The (11-20) surface of rhombohedral Cd2SSe (R3m) (8.6 Å thick layer) was studied in PBE, where its surface energy γ equals 0.29 J/m².
Within LDA, the (100) surface of GaPb2Sn2 (P2/c) (6.1 Å film) (remark: doubtful: it includes the strain energy of another functional's geometry) is found to have a surface energy γ of 0.48 J/m².